Simulation summary

PBE0-D3(BJ)//ωB97X-D3(BJ) predicts that the vapor-phase conversion of Rh(CH2CHCH2)3 and GeH4 into RhH(CH2CHCH2)2 and GeH3CH2CHCH2 by exchange of ligands (remark: not checked against measurements; part of the path wasn't followed, so the barrier may be higher) has an activation enthalpy at 298 K relative to the separated reactants on the singlet surface of 81.6 kJ mol⁻¹.

HSE06 hybrid DFT predicts that substitutional C at the Si site near the interface between SiO2 and the polar faces of 4H-SiC (0.9 Å into the amorphous SiO2 from interface 2, the C face, (000-1), of 4H-SiC against SiO2, at a site bonded to 1 C + 3 O) (remark: one site in one model) has a net spin moment, q = -2 of 0.00 Bohr magnetons, a C–O bond length, the shortest bond of the C atom, in charge state -2 of 1.403 Å and a q_IAO(C), charge state -2 of 0.09 e.

HSE06 on r2SCAN+rVV10 geometries gives non-polar orthorhombic (Pbcn) HfO2 with La on 6.25% of the cation sites, compensating vacancies on 1.56% of the O sites and uncompensated vacancies on 3.12% of the O sites (stress-free, one quasi-random Hf30La2O61 cell) (remark: not checked against measurements; an electronic state is unsure) a ΔE vs. Pca2_1 of 20.0 meV per formula unit.

r2SCAN meta-GGA predicts that polar orthorhombic HfO2 with Ti substituting for 6.25% of the cations ((001) film at +1% biaxial strain, one quasi-random Hf30Ti2O64 cell, uniform polarization reversal with oxygen crossing the cation planes, through Pbcm) (remark: the same calculation in r2SCAN+rVV10 missed its lab check; real films switch at far lower fields) has an E_c,int from the path's maximum slope, forward direction of 17.4 MV/cm and an intrinsic E_c from the steepest slope of the path (backward) of 17.4 MV/cm.

harmonic transition-state theory on RPBE//rev-vdW-DF2 gives the reaction N2O* → NO* + N* on Ru(0001) precovered with 0.6 cymene per nm² (1.59 nm² cell, cymene: p-cymene) (remark: any barrier to entering the layer is left out) a log10 of the reactive sticking probability at 300 °C, assuming no blocking by the layer of -2.2.

r2SCAN meta-GGA predicts that an O atom (bonded to 2 Ga and 1 Zn; 3.35 Å from the defect) at an O vacancy (charge +2; the missing O was bonded to 2 Ga and 1 Zn; nearest metals Zn at 2.6 Å, Ga at 2.9 Å, Ga at 3.0 Å, Zn at 3.1 Å and Zn at 3.2 Å) in amorphous mixed oxide of indium, gallium and zinc in the atomic proportions 1:1:2 (remark: such values missed their lab check; a learned potential made the glass; includes a lasting rearrangement of the glass) has an oxygen-17 quadrupolar coupling C_Q of 5.62 MHz and a quadrupolar asymmetry of 0.34.

r2SCAN meta-GGA gives the V_C–O complex in Ti2CN [I4_1/amd, No. 141] (O next to 6 Ti, one N atom moved from its own site to a site of C) a minimum O-Ti distance of 2.21 Å and a distance from O to the nearest ideal N lattice site (vacant) of 0.02 Å.

optB86b-vdW on r2SCAN geometries predicts that substitutional Mo on the Os site (Mo_Os) in OsAl [Pm-3m, No. 221] (rich limits set by the pure elements or spontaneous vacancies, ignoring other compounds) (remark: not checked against measurements) has a heat of solution of bulk molybdenum at the Os-rich limit of 0.81 eV and a heat of solution of bulk molybdenum at the Al-rich limit of 0.08 eV.

ωB97M-V//ωB97X-D3(BJ) predicts that the gas-phase dissociation S(OEt)2⁺ → S(OEt) + OEt⁺ (rearranged) (remark: not checked against measurements) has a ΔE of dissociation at 0 K of 1.08 eV.

RPBE on rescaled r2SCAN geometries gives a free-standing [2-1-10] NW (diameter 0.87 nm) of titanium (Ti) [P6_3/mmc, No. 194] (10 atoms per repeat) (remark: this method missed its lab check on elements' work functions) an electron work function of 3.52 eV.

PBEsol on rescaled r2SCAN geometries predicts that an excess carbon atom in a-Mo2C (in one cell, at the highest saddle of the easiest endless path, with nearby atoms Mo 1.91, Mo 1.98, Mo 2.14, Mo 2.15, C 2.18 Å away, without zero-point energy) (remark: not checked against measurements; exchange with the host's own atoms wasn't searched, and may be easier; for H in metallic glasses such barriers are mostly above the measured ones; a learned potential made the glass) has a permeation activation energy per atom relative to diamond of 2.12 eV and a diffusivity activation energy (E_a) of 2.71 eV.

rev-vdW-DF2 gives an ordered monolayer of the amine C6H7N (R-NH2 → RNH2*, R = phenyl) on clean Al(111) (3.63 molecules per nm², 1 per cell) (remark: this kind of calculation missed its lab check; such changes were mostly too negative; a thicker slab binds a little more weakly) a change in work function after coating (Δφ) of -1.78 eV.